{"compound": "Zn₀.₉Zr₀.₁O₁.₁/GaN interface", "method": "r²SCAN with hybrid band edges", "remark": "a learned potential made the glass; this method failed a lab check: barrier for electrons", "electron barrier [eV]": -0.466}